Q: What does DD-PBE0 on HSE06 geometries give for B on Ga's site next to a vacancy of Ga in zinc-blende GaAs in F-43m (charge 0, spin 3/2, about Cs symmetry, nucleus: As with 3 Ga at 2.45 to 2.46 Å, 4.33 Å from the atom with the most spin) (remark: the ground state is unsure; the isotropic part lacks core polarization)?
A: The ⁷⁵As isotropic hyperfine coupling constant a_iso is 93.6 MHz and the ⁷⁵As anisotropic HFCC (A∥ − A_iso)/2 is 53.7 MHz.